Q: What does HISS give for B19 WIr (Pmma)?
A: The density of states within about 0.2 eV of the Fermi level is 0.480 states/eV per atom and the mean Fermi velocity is 6.403 10⁵ m/s.